formula; symmetry; case; method; electron affinity [eV]
tetragonal ordered Ga0.8Al0.2P (100); I-4; 13.1 Å film; DFT (PBE); 3.4